Crystal & Symmetry & System & Theory & Remark & Result \\
\hline
Ti2Zn3Al3 & Pmmm & - & HSE06 & - & electronic density of states near the Fermi level (within about 0.2 eV) 0.259 states/eV per atom \\
TaHf$_7$ & I4/mmm, #139 & at the lattice parameters of TaNb$_7$ & HSE06 & - & electronic density of states near the Fermi level (within about 0.2 eV) 1.096 states/eV per atom \\
HfZrS3Te & P3m1 & - & HSE06 & - & electronic density of states near the Fermi level (within about 0.2 eV) 0.131 states/eV per atom \\
TiNb$_2$Ru$_4$Al & R$\bar{3}$m, #166 & - & r2SCAN & - & electronic density of states near the Fermi level (within about 0.2 eV) 0.359 states/eV per atom \\
ZrNbSiGe & Pmmm, #47 & (100) in-plane biaxial strain of -0.5% & PBEsol & - & electronic density of states near the Fermi level (within about 0.2 eV) 0.578 states/eV per atom; Fermi-surface average of v$_F$ 5.179 10⁵ m/s; energy relative to the unstrained structure 0.497 meV atom⁻¹; average in-plane stress (tensile positive) -0.900 GPa \\
LaGa$_2$ & P6/mmm, #191 & uniaxial strain ε = -1% along [1$\bar{1}$00] & SG4 & - & electronic density of states near the Fermi level (within about 0.2 eV) 0.559 states/eV per atom; Fermi-surface average of v$_F$ 4.576 10⁵ m/s; energy relative to the unstrained structure 1.201 meV atom⁻¹; σ (uniaxial, tension positive) -1.560 GPa \\
Hf$_5$NbC$_3$ & P31m, #157 & - & PBEsol & - & electronic density of states near the Fermi level (within about 0.2 eV) 0.830 states/eV per atom \\
LiScZrCoCu$_2$Al$_3$ & Pm, #6 & - & LDA & - & electronic density of states near the Fermi level (within about 0.2 eV) 0.745 states/eV per atom \\
ZrTi2C3 & Immm & - & MS2 & - & electronic density of states near the Fermi level (within about 0.2 eV) 0.138 states/eV per atom \\
Pd$_3$InSn$_2$ & P4mm, #99 & - & rev-vdW-DF2 & - & electronic density of states near the Fermi level (within about 0.2 eV) 0.265 states/eV per atom \\
Zr$_3$Rh$_2$Ga$_4$ & P$\bar{6}$, #174 & at a pressure of 8 GPa & r2SCAN & - & electronic density of states near the Fermi level (within about 0.2 eV) 0.317 states/eV per atom \\
MgLaNi2As2 & P-3m1 & - & PBEsol & - & electronic density of states near the Fermi level (within about 0.2 eV) 0.504 states/eV per atom \\
Co$_4$NiAl$_3$ & P4mm, #99 & under +3.38% shear between [001] and [100] & WC & - & electronic density of states near the Fermi level (within about 0.2 eV) 0.589 states/eV per atom; electron spin polarization in an energy window around E$_F$ -25.05 %; largest atomic spin magnetic moment 1.753 μB \\
Co2Ni & P-3m1 & - & LDA & - & electronic density of states near the Fermi level (within about 0.2 eV) 0.965 states/eV per atom; Fermi-surface average of v$_F$ 3.279 10⁵ m/s; electron spin polarization in an energy window around E$_F$ -64.60 %; largest atomic spin magnetic moment 1.593 μB \\
Ca$_2$MgHgAs$_4$ & I$\bar{4}$m2, #119 & at the lattice parameters of Ba$_2$MgHgAs$_4$ & HSE06 & - & electronic density of states near the Fermi level (within about 0.2 eV) 0.166 states/eV per atom \\
Ta$_8$Hg & I4/mmm, #139 & - & r2SCAN-L & - & electronic density of states near the Fermi level (within about 0.2 eV) 0.815 states/eV per atom \\
Hf$_3$Zr$_3$CoSb$_2$ & P$\bar{6}$2m, #189 & - & r2SCAN+rVV10 & - & electronic density of states near the Fermi level (within about 0.2 eV) 0.666 states/eV per atom \\
Cu$_3$Sn & P6$_3$/mmc, #194 & - & HSE06 & doubtful & electronic density of states near the Fermi level (within about 0.2 eV) 0.191 states/eV per atom \\
Ge$_2$S$_3$Te & - & sheet, under an in-plane biaxial strain of +0.8% & SCAN+rVV10 & - & electronic density of states near the Fermi level (within about 0.2 eV) 0.212 states/eV per atom \\
Ag$_5$Au$_2$ & C2/m, #12 & (100) in-plane biaxial strain of -2% & r2SCAN & - & electronic density of states near the Fermi level (within about 0.2 eV) 0.253 states/eV per atom; energy relative to the unstrained structure 5.716 meV atom⁻¹; average in-plane stress (tensile positive) -2.561 GPa \\
RuPtCuAl$_3$ & Pmm2, #25 & - & PBEsol & - & electronic density of states near the Fermi level (within about 0.2 eV) 0.762 states/eV per atom; electron spin polarization in an energy window around E$_F$ -16.21 %; largest atomic spin magnetic moment 0.605 μB \\
Pt$_3$S$_3$TeSe$_2$ & Cm, #8 & - & PBEsol & - & electronic density of states near the Fermi level (within about 0.2 eV) 0.183 states/eV per atom \\
NiAu$_2$In$_3$ & P3m1, #156 & - & BLYP & - & electronic density of states near the Fermi level (within about 0.2 eV) 0.399 states/eV per atom \\
SiCP$_2$ & Pmn2$_1$, #31 & - & rev-vdW-DF2 & - & electronic density of states near the Fermi level (within about 0.2 eV) 0.093 states/eV per atom \\